1. GaMn2V (Fm-3m): r²SCAN (remark: doubtful) enthalpy of formation -0.3 eV atom⁻¹